DFT results

We ran hybrid DFT (HSE06) on Li2SnF6 [P-31m] and found that its net spin moment is 0.00 μB/atom. We ran DFT (r2SCAN) on Li3Cu3V2Se8 [R3m, rhombohedral] and found that its effective mass of electrons is 3.45 m₀. When TlGe2IBr4 [I4/mcm, tetragonal] is calculated with DFT (r2SCAN), the effective mass of electrons is 0.27 m₀. We ran DFT (r2SCAN) on BaSi2B2O8 [P321, trigonal] and found that its ΔE_f is -2.99 eV atom⁻¹. We ran optB86b-vdW on KInBr2 [Cmcm] and found that its theoretical density is 3.86 g/cm^3. We ran at 0 K, r2SCAN+rVV10 on LiWO3(OH)·H2O [P21, monoclinic] and found that its largest linear electro-optic coefficient at constant strain is 32.78 pm/V, its maximum clamped electro-optic figure of merit n³r is 265.5 pm/V and its maximum clamped n³r/ε (ε along the applied field) is 13.94 pm/V. When Ba2TaN3 [C2/c, monoclinic] is calculated with r2SCAN+rVV10 with independent particles and HSE06's gap, at 589 nm, the optical birefringence at λ = 589 nm (provided ħω is below the direct bandgap) is 0.068 and the refractive index n at 589 nm (below the direct band gap) is 2.51. We ran r2SCAN+U on FeCrO3 [R-3] and found that its net spin moment is 0.40 μB/atom. We ran DFT (r2SCAN) on Ca2N [I41/amd, tetragonal] and found that its ΔE_f is -0.80 eV atom⁻¹. We ran r2SCAN+rVV10 on SnP2Se6 [Fdd2] and found that its static relative permittivity is 9.5. We ran r2SCAN+rVV10 on NaLaGeSe4 [P21, monoclinic] and found that its atomic volume is 27.1 Å^3/atom. When Lu4NiGa12 [Im-3m] is calculated with PBEsol, at 300 K with vibrations, the mean atomic volume at T = 300 K from the PBEsol functional with lattice vibrations is 17.34 Å^3/atom. When YZnSn [P63/mmc, hexagonal] is calculated with DFT (r2SCAN), the net spin moment is 0.00 μB/atom. We ran hybrid DFT (HSE06) on cubic spinel Zn2GeO4 [Fd-3m, cubic] and found that its calculated smallest direct band-gap energy E_g,dir is 3.47 eV. In experiments on Zn2GeO4 (R-3), the band gap is 4.68 eV. We ran hybrid DFT (HSE06) on SrGa2Se4 [I422, tetragonal] and found that its calculated E_g is 2.76 eV. We ran DFT (LDA) on V2CP MAX phase [P63/mmc, hexagonal] and found that its inverse absorption coefficient α⁻¹ at 30.4 nm from time-dependent density functional theory is 18.2 nm, its inverse absorption coefficient α⁻¹ at 58.4 nm from time-dependent density functional theory is 8.0 nm, its 30.4 nm reflectivity calculated with time-dependent DFT is 0.46 % and its 58.4 nm reflectivity calculated with time-dependent DFT is 36.0 %.